Mg4Se3Te [Cm], neutral Se-on-Mg antisite (site 2 of 4), 32-atom cell, from the pure elements by SCAN (remark: doubtful: it includes the strain energy of another functional's geometry) → ΔE_f 3.9 eV